Calculated properties

DFT-PBEsol predicts that TaWC2 (Pmm2, no. 25) (remark: doubtful: it includes the strain energy of another functional's geometry) has a formation energy from the elements of -0.22 eV atom⁻¹.

In the lab, In0.5Ga0.5As (alloy, F-43m) shows a band gap of 0.72 eV (polycrystal, 300 K, direct, n = 5e16 to 2.5e18 cm-3, photoconductivity). PBE+SOC gives CuPt-type In0.5Ga0.5As (biaxial ε∥ = -0.5%, (0001) plane) (remark: doubtful: the gap is so narrow that the bands may be crossed or inverted) a theoretical minimum direct energy gap of 0.080 eV.